formula	symmetry	system	functional	remark	result
amorphous In-Ga-Zn oxide (In:Ga:Zn = 2:1:2)	-	In atom (with a share of the trapped electrons; neighbours O at 2.19, 2.20, 2.40 and 2.43 Å; nearest metal Zn at 2.85 Å; 1.94 Å from the defect) at an O vacancy (charge 0; the missing O was bonded to 1 In and 3 Zn; nearest metals Zn at 1.5 Å, In at 1.9 Å, Zn at 2.3 Å, Zn at 2.5 Å and Zn at 3.7 Å)	r²SCAN	a learned potential made the glass	sphere-projected s population difference for the same atom (defective minus defect-free) 0.18
gas-phase ligand exchange Pt(CH₃)₂(cod) + Al(CH₃)₂Cl → Pt(CH₃)(cod)Cl + Al(CH₃)₃	-	cod: 1,5-cyclooctadiene	PBE0-D3(BJ)//ωB97X-D3(BJ)	not checked against measurements; the saddle lies below the separated products; part of the path wasn't followed, so the barrier may be higher	ΔH‡ (298 K, singlet, vs. separated reactants) -2.4 kJ/mol
NbF₅ + GeH₂ → Nb(GeH₂F)F₄ (insertion, gas phase)	-	-	transition-state theory with Eckart tunneling on ωB97M-V//ωB97X-D3(BJ)	this method missed its lab check on rates; in ωB97M-V at 300 °C it's limited by collisions, so only an upper bound; overstated, as the saddle lies below the reactants; may be far slower at low pressure	log10 per-collision reaction probability (HPL, 100 °C) 0.0; log10 per-collision reaction probability (HPL, 200 °C) 0.0; log10 per-collision reaction probability (HPL, 300 °C) 0.0; log10 per-collision reaction probability (HPL, 400 °C) -0.2
4H-SiC	P6₃mc	complex formed by a Cl-on-C substitution and a vanadium-on-Si substitution, 4H polytype, charge -1, spin 3/2, on the hexagonal site of C and the hexagonal site of Si, about Cs symmetry, nucleus: Cl with 2 Si at 2.19 to 2.20 Å and 1 V at 2.34 Å, part of the defect, 2.34 Å from the atom with the most spin	DD-PBE0 on HSE06 geometries	-	spin-up minus spin-down electron count in the atom's Voronoi cell 0.102 electrons
Ru	P6₃/mmc	ordered alloy with lithium at a site fraction x = 1/16 on the ruthenium sublattice, neutral Ru₁₅Li supercell, space group P6̄m2	RPBE	-	average lattice parameter a referred to the host unit cell 2.731 Å; c_avg (host-cell basis) 4.299 Å
interstitial O near the Al₂O₃/Al₀.₂₅Ga₀.₇₅N(0001) interface	-	5.4 Å into the Al0.25Ga0.75N from interface 2, the N face, (000-1), of Al0.25Ga0.75N against Al2O3, bonded to 2 Al + 2 Ga at charge +2, bonded to 2 Al + 1 N at charge 0	HISS	one site in one model; shallow levels aren't counted; includes a wider rearrangement of the stack; the defect moves or rebonds away from this site	equilibrium charge state with E_F = E_VBM of Al₀.₂₅Ga₀.₇₅N 2 e; most stable defect charge when the Fermi energy is at the bottom of the Al₀.₂₅Ga₀.₇₅N conduction band 0.00 e
(101)-oriented α-cristobalite SiO₂ with a single-silanol surface concentration of 4.9 × 10¹⁴ cm⁻²	-	O atom (in HORu; bonded to H and Ru; accepting an H bond from O) of the adsorbed product of the step O-Ru(EtCp)* + H2O + H2O → O-Ru(OH)* + EtCpH + H2O (earlier: Ru(EtCp)(dmpd) binds at O-H and loses dmpd as Hdmpd; dmpd = 2,4-dimethylpentadienyl), θ = 0.61 nm⁻²	r2SCAN ΔSCF on r2SCAN+rVV10 geometries	its lab check passed, but had no case like this; the product may have lower forms	O 1s BE (vs. E_vac of the adsorbate-free surface, one-point calibration to experiment) 537.77 eV; oxygen 1s core-electron binding energy shift (ΔCEBE) from the same level in the substrate -0.20 eV; initial-state component of the O 1s binding energy shift with respect to the substrate line 0.16 eV; relaxation contribution to the O 1s chemical shift with respect to the substrate peak -0.36 eV
zinc blende GaAs	-	F-on-As substitution (FAs), total magnetic moment 0 μB for q = +2 and 1 μB for q = +1	DD-r2SCAN	one charge is never the lowest (negative U); such values missed their lab check	vertical transition energy for radiative electron capture, initial charge state +2 0.26 eV; vertical photoionization energy for electron emission from charge state +1 1.18 eV; vertical photoluminescence energy for hole capture at charge +1 0.17 eV; Franck-Condon photoionization energy for hole release from charge +2 1.08 eV
SiO₂ on strained Si₀.₇₅Ge₀.₂₅(110), lattice-matched in-plane to Si	-	Si dangling bond (backed by three Si, a centre of the Pb family) near the interface, 0.9 Å into the Si0.75Ge0.25 from interface 1, total charge 0, reaction: Si• + H2S → Si-SH + H	r2SCAN + transition-state theory with a kT/h prefactor	one path at one site in one model; the bonds that change differ from those named; the released atom ends up bonded, not free; the products have a lower arrangement; not checked against measurements	log10 of the backward rate constant in s⁻¹, including ZPE correction, at 125 °C 7.7; log10 of the backward rate constant in s⁻¹, including ZPE correction, at 400 °C 10.1
amorphous ternary oxide containing indium and zinc in a mole ratio of 1 to 5	-	Zn atom (bonded to 4 O; 3.70 Å from the defect) (the higher in coupling of 2 such) at an O vacancy with one H 2.3 Å away (charge -1; as H on metal; the missing O was bonded to 1 In and 4 Zn; the metals nearest to the vacant site are Zn at 1.5 Å, Zn at 1.7 Å, Zn at 2.0 Å, Zn at 2.4 Å and In at 2.4 Å)	LAK on r2SCAN geometries	such values missed their lab check; a learned potential made the glass; it may ionize in a larger cell; metals trap two of the electrons, and in HSE06 such forms are almost never as stable as charge +1	C_Q(⁶⁷Zn) 23.6 MHz
pristine Co(0001)	-	C atom (in C6H14N; bonded to 3 H and C; one of 4 alike) of the adsorbed product of the step SiH3(NiPr2) → SiH3* + NiPr2*, θ = 1.19 nm⁻²	RPBE ΔSCF on r2SCAN+rVV10 geometries	its lab check passed, but had no case like this; the product may have lower forms	C 1s binding energy (referenced to the Fermi level, calibrated to one measured line) 284.48 eV
m-HfO₂	-	complex formed by a Si-on-Hf substitution and an interstitial N atom (Si(Hf)–Nᵢ), charge +2, spin 1/2, about C1 symmetry, nucleus: Hf with 7 O at 1.99 to 2.26 Å, 3.2 Å from the atom with the most spin	PBEsol on HSE06 geometries	-	spin-up minus spin-down electron count in the atom's Voronoi cell 0.003 electrons
amorphous mixed oxide of indium, gallium and zinc in the atomic proportions 2:3:1	-	Zn atom (bonded to 4 O at 1.89 to 2.02 Å) (the higher in coupling of 2 such), defect-free, melt-quenched sample 6	LAK on r2SCAN geometries	such values missed their lab check; a learned potential made the glass	C_Q(⁶⁷Zn) 21.4 MHz
reaction SiH2Cl2* → SiHCl2* + H* on Si-terminated IrSi(011) (axes b < a < c) precovered with 4.4 PF3 per nm²	-	supercell area of 1.57 nm²	rev-vdW-DF2	-	d(Si–H) at the transition state for the bond being cleaved 1.63 Å; absolute value of the transition-state imaginary frequency, frozen slab 80 1/cm; Q_ads^TS (Bader, net) 0.07 e; ZPVE correction to the forward barrier height -0.02 eV
surface reaction AlH(CH₃)₂(a) → AlH(CH₃)(a) + CH₃(a) on Al-terminated Al₃Ti(110) with Cl preadsorbed at 10.0 atoms nm⁻²	-	supercell area of 1.4 nm²	rev-vdW-DF2	this method missed its lab check on clean surfaces' barriers; the surface itself rearranges; the layer rearranges into a lower form than its reference; an adsorbed state may be short-lived; the layer has a lower arrangement that the search missed; may include a further rebuilding of the surface; only an estimate, as no saddle converged	reverse activation barrier from the separately adsorbed products 0.11 eV
Al1 C1 V2	P6₃/mmc	Inᵢ migration	r²SCAN	not checked against measurements	in-plane migration barrier, (001) plane 1.01 eV; upper-bound activation energy for migration in three dimensions 8.64 eV; formation energy of the highest transition state for In migration, referenced to bulk In 5.44 eV; relative energy of the true interstitial configuration, referenced to the most stable configuration with the atom on a host site 0.99 eV; E_m for the direct interstitial mechanism, solute never residing on a host site 7.92 eV
Ta2AlC	P63/mmc	Au on Ta's site	optB86b-vdW on r2SCAN geometries	not checked against measurements	Au impurity formation energy, referenced to bulk Au and bulk Ta 2.75 eV
rocksalt-structured AlN with substitutional Sb at a cation fraction of 8.33%	-	zero stress, one Al₄₄Sb₄N₄₈ special quasirandom structure (SQS)	r2SCAN+rVV10	not checked against measurements	lattice constant a 4.149 Å
bare (100)-oriented germanium surface with asymmetric dimers in a primitive (2×2) pattern	-	C atom (bonded to H, 2 C and Ru; C-C 1.42 to 1.44 Å, C-Ru 2.20 Å; one of 4 alike) of intact adsorbed Ru(EtCp)2, θ = 0.78 nm⁻²	PBEsol ΔSCF on r2SCAN+rVV10 geometries	not checked against measurements; partly dissociated, with a bond stretched by over 18%	core-level C 1s binding-energy shift (relative to C bonded to H, 2 C and Ru in gaseous Ru(EtCp)2, a mean over 4 such atoms) -0.06 eV
hydroxyl-covered hexagonal La₂O₃(0001) bearing 10.0 OH groups per square nanometer	-	O atom (in CHO2; bonded to C; accepting an H bond from O) of reacted HCOOH (split into CHO2 (on La) and H (on O)), θ = 0.83 nm⁻²	r2SCAN ΔSCF on r2SCAN+rVV10 geometries	its lab check passed, but had no case like this; one of several forms of this termination; the surface is metastable, as it has a lower form; the substrate's O line converged slowly; other products may be lower	initial-state component of the O 1s binding energy shift with respect to the substrate line 1.30 eV
cyclo[CH₂CH₂CH₂CH₂CH₂CH₂CH₂CH₂](ads) → cyclo[CH₂CH₂CH₂CH₂CH₂CH₂CH₂CH](ads) + H(ads) on Al/Cu-terminated CuAl(001) (η2 phase, axes b < c < a)	-	-	optB88-vdW//rev-vdW-DF2	not checked against measurements	energy change of the surface reaction, each species adsorbed on its own -0.06 eV
amorphous ternary oxide containing gallium and zinc in a mole ratio of 2 to 1	-	O atom (bonded to 2 Ga and 1 Zn; 3.16 Å from the defect) at interstitial H (charge -1; as a hydroxyl; nearest metals Ga at 2.5 Å, Zn at 2.5 Å, Zn at 2.5 Å, Ga at 3.0 Å and Ga at 3.0 Å)	r²SCAN	such values missed their lab check; a learned potential made the glass; metals trap two of the electrons; includes a lasting rearrangement of the glass	¹⁷O NMR quadrupolar coupling parameter C_Q 6.05 MHz; EFG asymmetry parameter η 0.51
SiH₃Cl(ads) on CoSi₂(111) (Si-term., 6.3 CH₂CHCH₂/nm² preadsorbed)	-	supercell area of 1.12 nm²	RPBE//rev-vdW-DF2	the same calculation in rev-vdW-DF2 missed its lab check on clean surfaces; the surface itself rearranges; the search may have missed a lower arrangement of the layer	surface binding energy of the adsorbate, E_b (negative if bound) 0.14 eV; adsorption energy penalty vs. the clean surface (positive = weaker binding) 0.00 eV
transition state of the gas-phase ligand exchange Si(CH3)3(N(CH3)2) + SiCl(CH3)3 → SiCl(CH3)2(N(CH3)2) + Si(CH3)4	-	2-step reaction in the singlet state, step 2	ωB97X-D3(BJ)	-	imaginary frequency magnitude 156 1/cm; H–Cl distance for the extra bond between the two reactants 2.03 Å; Mayer bond order of the extra hydrogen–chlorine bond connecting the two reactant fragments 0.17; Hirshfeld partial charge summed over the first reactant's atoms 0.30 e
single F-for-O substitution in an amorphous oxide with cation composition In:Ga:Zn = 5:1:6	-	original local environment of the O site: 2 In at 2.03 and 2.09 Å, 2 Zn at 2.05 and 2.44 Å	HSE06 (relaxed in HSE06)	a learned potential made the glass; not checked against measurements; one site in one model	Fermi level, counted upwards from the conduction band minimum, at which the ion takes two electrons and parts into a neutral O vacancy and a distant ion (charge +1) 0.34 eV
Mg diffusion along the coincidence interface of Cu(111) with Ta-terminated WC-type TaN(0001)	-	4:3 coincidence cell, rotation angle 30°, TaN strained by -0.6% and -0.6%	GGA-PBEsol	the same calculation in r2SCAN missed its lab check; an idealized interface	E_m of the substitutional Mg–Cu vacancy pair along [1̄01] 0.96 eV; E_m of the substitutional Mg–Cu vacancy pair along [12̄1] 0.96 eV
bilayer of GaSe-type In2SeTe (Te-In-In-Se from the bottom) on GaSe-type In2SeTe (Se-In-In-Te from the bottom) midway between AbbA BccB and AbbA CaaC stacking	-	stacking order: bottom → top, anions: uppercase	HSE06-D3(BJ) on r2SCAN+rVV10 geometries	not checked against measurements; sensitive to the layer spacing, which this method didn't relax	E_rel (reference: AbbA BccB stacking) 34.76 meV per unit cell
wurtzite GaN	P6₃mc	complex formed by a Be-on-Ga substitution and a Zn-on-Ga substitution (BeGa–ZnGa), total magnetic moment 1 μB for q = +1 and 0 μB for q = 0	HISS	one charge is never the lowest (negative U); this method missed its lab check	transition level ε(+1/0) measured from the VBM 1.00 eV; donor ionization energy (+1/0) 3.06 eV
hafnon (HfSiO₄)	-	complex formed by an Al-on-Si substitution and a Ti-on-Hf substitution (AlSi–TiHf), charge +1, spin 1, about C1 symmetry, nucleus: Al with 4 O at 1.69 to 1.80 Å, part of the defect, 1.8 Å from the atom with the most spin	PBEsol on HSE06 geometries	the isotropic part lacks core polarization	²⁷Al isotropic hyperfine coupling constant -16.7 MHz; ²⁷Al dipolar hyperfine coupling b (A_∥ = a_iso + 2b) 0.54 MHz
amorphous In-Ga-Zn oxide (In:Ga:Zn = 2:1:3)	-	O atom (bonded to 1 Ga and 3 Zn at 1.84 to 2.15 Å), defect-free, quenched sample 6	LAK on r2SCAN geometries	such values missed their lab check; a learned potential made the glass	¹⁷O NMR quadrupolar coupling parameter C_Q -2.97 MHz
a bilayer of α-In2Se3-type Al2Se3 (fourfold side down) in AbBcA AbBcA stacking	-	sites lettered from the bottom, anions in capitals	rev-vdW-DF2	not checked against measurements; rough, as the gap is nearly or fully closed; sensitive to the choice of valence shells	energy relative to AbBcA BcCaB stacking 74.81 meV per unit cell; interlayer distance between facing atomic planes 3.878 Å
adsorbed CH₃CH₂CH₃ on Al-terminated Ni₂Al₃(101̄1)	-	-	r2SCAN+rVV10//rev-vdW-DF2	the same calculation in rev-vdW-DF2 missed its lab check on binding energies	harmonic ΔG_ads at 200 °C, 10 Pa 0.74 eV; harmonic ΔG_ads at 300 °C, 10 Pa 0.94 eV; harmonic ΔG_ads at 400 °C, 10 Pa 1.14 eV